Simulation summary

* In at the coincidence interface of Cu(111) with β-Si3N4(0001), one solute atom per 0.50 nm², matched at 9:1 surface cells, rotated by 0°, Si3N4 strained by -0.3% and -0.3%: PBEsol (remark: not checked against measurements; an idealized interface, with no sites tried inside the Si3N4) minimum segregation energy over all sites, relative to a substitutional site in bulk Cu (negative if bound) -0.43 eV
* dissociative attachment process e + TaF2Cl3 → Cl⁻ + TaF2Cl2 in the gas phase: ωB97M-V//ωB97X-D3(BJ) (remark: not checked against measurements) Eth (thermochemical, 0 K) 0.35 eV
* m-phase HfO2 (P21/c), Mo dopant at 12.5% of cation sites, compensating cation vacancies at 6.25% of cation sites, stress-free, one quasi-random Hf26Mo4O64 cell: r2SCAN+rVV10 mean Born effective charge on Mo atoms 5.88 e, mean Born effective charge on Hf atoms 5.25 e, mean Born effective charge on O atoms -2.50 e
* Br_N in free-standing monolayer h-BN: HSE06 (remark: such sites, shapes and spins missed their lab check) net spin polarization N_↑ − N_↓ in the +2 charge state 0.0 Bohr magnetons, d(Br–B) to the nearest neighbour at q = +2 2.14 Å, Bader charge of the Br atom in charge state +2 -0.47 e, net spin polarization N_↑ − N_↓ in the +1 charge state 1 Bohr magnetons, d(Br–B) to the nearest neighbour at q = +1 2.04 Å, Bader charge of the Br atom in charge state +1 -0.51 e
* (10-10) surface of AlN with one NH2 group bound to each outermost aluminum atom and one hydrogen atom to each outermost nitrogen atom, Hf atom (in Cl3Hf; bonded to 3 Cl, and to 2 N of the surface) of the adsorbed product of the step N-H* + HfCl4 → N-HfCl3* + HCl, coverage 1.08 per nm²: r2SCAN on r2SCAN+rVV10 geometries (remark: the product may have lower forms) Hf Bader charge (ground state) 2.36 e, final-state partial charge on Hf from Bader analysis, including the charge of the core hole 2.38 e, Bader electron gain ΔN of the adsorbate in response to core ionization (overestimates the transferred charge) 0.45
* TiSi2 (Fddd, orthorhombic), isolated [001] wire in vacuum, 0.56 nm in diameter,, with a the shortest axis and c the longest, 15 atoms per repeat, as Ti5Si10: RPBE on rescaled r2SCAN geometries (remark: partly reconstructed from the ideal cut) maximum atomic magnetic moment 0.30 Bohr magnetons, minimum local magnetic moment (negative if antiparallel to the largest) -0.12 Bohr magnetons, net magnetic moment per 15-atom cell (sum of atomic moments) 0.11 Bohr magnetons
* W–O bond cleavage in WO2(OH)-OWO2OH (WO3 cluster model) by HO2⁻ in aqueous solution with the anion's O–O bond left intact, 3 further explicit waters, etchant at 1 mol/L, a path on which the metal first binds the new group: r2SCAN-D4/SMD//B3LYP-D4 (remark: this method missed its lab check; includes the metal's uptake of water; the metal may hold too few waters; forms with a further bridge, which can be much lower, were left out) relative Gibbs energy of the pre-reactive complex (25 °C, separated reactants as zero) -101.7 kJ mol⁻¹, G_rel of the 1st intermediate (intact bond, new metal-bound group other than H2O, T = 25 °C, referenced to separated reactants) -98.2 kJ mol⁻¹, G_rel of intermediate 2 after coordination of a new non-water ligand to the metal and before bond cleavage (25 °C, reference: separated reactants) -97.9 kJ mol⁻¹, Gibbs free energy change from the separated reactants to the product complex at 25 °C -87.3 kJ mol⁻¹
* Ir single atom on defective free-standing 1H-MoS2 monolayer with one missing Mo atom: rev-vdW-DF2 on r2SCAN+rVV10 geometries (remark: the same calculation in r2SCAN+rVV10 missed its lab check) binding energy at the global-minimum site with respect to the free atom, positive if bound 10.58 eV, energy relative to an adatom on the pristine sheet at its deepest site -7.12 eV
* gas-phase reaction Cu(iPr-amd) → Cu(CH3) + CH3CH(CH3)NC(CH3)NCHCH3, iPr-amd: N,N'-diisopropylacetamidinate: r2SCAN+rVV10//PBE0-D3(BJ) (remark: the same calculation in ωB97M-V missed its lab check on main-group barriers; the saddle lies below the separated products) enthalpy of activation at 298 K for a single step 54.2 kJ mol⁻¹
* Cp adsorbed on Si-terminated IrSi(011) (axes b < a < c): rev-vdW-DF2 (remark: this method missed its lab check) ΔE_form (ref. CH4(g) and H2(g)) 4.89 eV
* reaction Ni(Me-amd)* → Ni* + Me-amd* on Si-terminated NiSi2(111), Me-amd: N,N'-dimethylacetamidinate: r2SCAN+rVV10//rev-vdW-DF2 (remark: the same calculation in rev-vdW-DF2 missed its lab check; a much lower path may exist) activation energy from the adsorbed reactant 1.33 eV
* gas-phase reaction CH3C(CH2)NCCH2 → CH3CCH2 + CH2CN: r2SCAN+rVV10//PBE0-D3(BJ) (remark: not checked against measurements) ΔrH(298 K) 259.1 kJ mol⁻¹
* gas-phase dissociation Ru(allyl)(CO)⁺ → Ru(CO)⁺ + allyl: ωB97M-V//ωB97X-D3(BJ) (remark: not checked against measurements) ΔE of dissociation at 0 K 3.28 eV
* H at an interstitial site in a-InGaZnO4, mean over 8 sites with 1 In + 1 Ga + 1 Zn around the hydroxyl's O: HSE06 (remark: a learned potential made the glass; not checked against measurements) lowest single-step proton hopping barrier between O atoms, charge state +1 0.57 eV
* a single Ir adatom on bare TiN(111), ending in Ti: rev-vdW-DF2 (remark: the program warned about an electronic state) shortest distance to an Ti atom at the transition state of the lowest-barrier hop 2.34 Å, adatom height at the transition state of the easiest hop, relative to the clean surface's outermost atom 1.80 Å, Bader partial charge at the lowest-barrier hop's transition state -1.23 e, magnitude of the Hirshfeld atomic spin population N↑ − N↓ of the adatom at the easiest hop's saddle point 0.04 Bohr magnetons
* gaseous CH3CF=CH2⁺, doublet, cation of: 2-fluoropropene: ωB97X-D3(BJ) Hirshfeld charge summed over the atoms of the CH2 moiety 0.40 e, Hirshfeld charge of the C atom with no attached H 0.24 e, Hirshfeld charge q(F) 0.07 e, Hirshfeld charge summed over the atoms of the CH3 moiety 0.29 e, integrated spin density on the CH2 fragment (Hirshfeld partitioning) 0.60, spin population (Hirshfeld) on the C atom with no C–H bond 0.24
* an intermediate of the gas-phase ligand exchange MoO2Br2 + BCl3 → MoO2BrCl + BBrCl2, singlet, with both the old and the new bonds: ωB97M-V//ωB97X-D3(BJ) (remark: not checked against measurements) 298 K enthalpy referenced to the isolated reactants 40.8 kJ mol⁻¹
* amorphous indium gallium zinc oxide with an atomic ratio of In:Ga:Zn = 4:2:3, O atom (bonded to 3 In and 1 Zn; 3.06 Å from the defect) at interstitial H (charge +1; as a hydroxyl; nearest metals Ga at 2.4 Å, In at 2.7 Å, Ga at 2.8 Å, In at 2.8 Å and In at 2.8 Å): HSE06 on r2SCAN geometries (remark: such values missed their lab check; a learned potential made the glass) C_Q(¹⁷O) 2.21 MHz
* EtSH adsorbed on θ-TaN(0001), with a full layer of NH in the places of the next N, coverage 1.12 per nm², intact: r2SCAN+rVV10 (remark: not checked against measurements; an idealized termination) adsorption energy (negative if bound) -0.43 eV
* diamond cubic Si (Fd-3m, cubic), zinc-vacancy complex, charge -1, spin 1/2, about Cs symmetry, nucleus: Si with 4 Si at 2.35 to 2.36 Å, 3.98 Å from the atom with the most spin, mean of 2 alike: DD-PBE0 on HSE06 geometries net unpaired spin inside the atomic Voronoi polyhedron 0.020 electrons
* monoclinic ZrO2 (P21/c), Ce on Zr's site, with the pure elements as reservoirs: HSE06 (remark: a hybrid suits this metal reservoir poorly; not checked against measurements) defect formation energy with EF halfway between the VBM and CBM 0.33 eV, most stable charge state with the Fermi level at midgap 0.00 e, charge-state +2 formation energy (EF at the VB maximum) -0.82 eV, charge-state 0 formation energy (EF at the VB maximum) 0.33 eV, charge-state -1 formation energy (EF at the VB maximum) 3.90 eV
* Si3N4 (amorphous), reaction Si-N + HF → Si-F + H-N of one molecule with one Si-N bond, at one 1.78 Å bond picked for a low transition state, with the attacked Si bonded to 4 N, and the leaving N to 3 Si at angles of 116° and 125° to the bond, at the transition state: r2SCAN+rVV10 (remark: a learned potential made the glass; the attacked bond doesn't fully break) wavenumber of the imaginary mode with the remaining glass immobilised 215 1/cm, Si–N distance for the scissile bond (attacked to departing atom) 1.85 Å, d(Si–F) between the attacked atom and the F from the molecule 2.72 Å, distance between the attacking molecule's fluorine and the transferring hydrogen 1.20 Å, distance between the leaving N and the transferred H 1.23 Å
* amorphous SiO2 with 4.1 OH per nm², band of the O-H stretch of weakly hydrogen-bonded OH bonded to Si (the higher in wavenumber of 2 such; one mode per cell) at the reacting site before the step O-H* + O-MoCl4* → (O)2MoCl3* + HCl (earlier: MoCl5 binds at O-H and loses Cl as HCl), 1.5 nm² cell: PBEsol (remark: such values missed their lab check in r2SCAN+rVV10; one small patch, and a learned potential made the glass) ω_harm 3568 1/cm
* gas-phase dissociative ionization e⁻ + WO2(OH)(OtBu) → WO(OH)(OtBu)⁺ + O + 2 e⁻: PBE0-D3(BJ)//ωB97X-D3(BJ) (remark: not checked against measurements) Eth (thermochemical, 0 K) 14.12 eV
* an O vacancy with added 2 F near the interface of amorphous Al2O3 on amorphous InGaZn4O7, 0.4 Å into the amorphous Al2O3 from interface 2: HISS (remark: one site in one model; not checked against measurements) binding energy of 2 F relative to free atoms (positive = bound), in charge state 0 before and after 10.92 eV
* W(CH3)6(a) → W(CH2)(CH3)5(a) + H(a) on the Si-terminated (112) face of the tetragonal polymorph of WSi2: rev-vdW-DF2 (remark: this method puts whole depositions too far uphill) ΔrE for separately adsorbed species -1.09 eV
* Pca2₁ Hf0.5Zr0.5O2 with 3.12% Ca on cation sites, compensated by vacancies on 1.56% of O sites, (111) film at 0% biaxial strain, one quasi-random Zr16Hf15CaO63 cell, uniform polarization reversal with the polar and spacer layers swapping roles: HSE06 on r2SCAN+rVV10 geometries computed electronic band gap (at the transition state) 5.5 eV
* transition state for the gas-phase silylation reaction IrCl(CO)3 + SiH4 → Ir(SiH3)(CO)3 + HCl, singlet path, step 1 of 2: ωB97X-D3(BJ) d(H–Cl) for the bond formed by the reaction 2.76 Å, H-Cl MBO (bond formed on reaction) 0.00
* the gas-phase ligand exchange TaCl5 + Al(C2H5)3 → Ta(C2H5)Cl4 + Al(C2H5)2Cl: transition-state theory with Eckart tunneling on ωB97M-V//ωB97X-D3(BJ) (remark: not checked against measurements; overstated, as the saddle lies below the reactants) common logarithm of the high-pressure limiting rate coefficient in cm³ molecule⁻¹ s⁻¹ at 100 °C -9.6, common logarithm of the high-pressure limiting rate coefficient in cm³ molecule⁻¹ s⁻¹ at 200 °C -9.6, common logarithm of the high-pressure limiting rate coefficient in cm³ molecule⁻¹ s⁻¹ at 300 °C -10.0, common logarithm of the high-pressure limiting rate coefficient in cm³ molecule⁻¹ s⁻¹ at 400 °C -10.8
* wurtzite Zn0.67Mg0.33O in which Li replaces 4.17% of the cations and 2.08% of the O sites are left vacant for charge compensation, stress-free, one quasi-random Zn30Mg16Li2O47 cell: HSE06 (remark: the same calculation in r2SCAN+rVV10 missed its lab check) ion-clamped dielectric constant perpendicular to c 3.26, εzz^∞ (z ∥ c) 3.32
* wurtzite GaN (P63mc, hexagonal), lanthanum substituting for gallium: DD-RSH-CAM La–N nearest-neighbour bond length for charge +1 2.24 Å, La displacement from the ideal lattice site, charge state +1 0.21 Å, La–N nearest-neighbour bond length for charge 0 2.25 Å, La displacement from the ideal lattice site, charge state 0 0.03 Å
* wurtzite Al0.67Sc0.33N doped with 2.08% Gd on the cation sites, stress-free, one quasi-random Al31Sc16GdN48 cell, uniform polarization reversal through the layered hexagonal structure: r2SCAN (remark: not checked against measurements) ΔEsw (switching barrier) 98.7 meV per formula unit, energy difference between the reversed and initial states at fixed dopant positions 5.5 meV per formula unit